trigonal BaTiV2O8 (No. 164), (10-10) surface, film thickness 4.8 Å by vdW-DF3-opt1 => VBM depth below vacuum 4.32 eV
orthorhombic Fe5Si3 (No. 65) by DFT-LDA => density of electronic states g(E) within roughly 0.4 eV on either side of the Fermi level 0.662 states/eV per atom, spin polarization around the Fermi energy 8.57 %, max. atomic spin moment ms 2.406 μB, magneto-crystalline anisotropy energy per atom (positive values indicate an easy axis) -0.006 meV atom⁻¹, magnetocrystalline anisotropy energy density (positive for an easy axis) -0.103 MJ/m³, orbital magnetic moment of the most magnetic element 0.010 μB [observed: Fe5Si3 (Mn5Si3 type, P63/mcm): ordered moment = 1.55 μB (for Fe, other of two inequivalent Fe sites)]